crystal, symmetry, system, theory, remark, result
Pb3SeTe2(110) slab, "I4/mmm, No. 139", 12.7 Å film, AM05, -, IP 4.5 eV
Janus SnSSe, P3m1, "sheet, 2 layers", LDA, doubtful, electron affinity 5.4 eV